clean Cu(111), (tert-butyl)(dimethylamino)dimethylsilane adsorbed, A = 0.88 nm², P = 10 Pa; transition-state theory on rev-vdW-DF2//r2SCAN+rVV10 (remark: this method missed its lab check on desorption); log10 of the equilibrium fractional coverage of the molecular (non-dissociated) precursor state at 250 °C, ignoring its reactions -7.0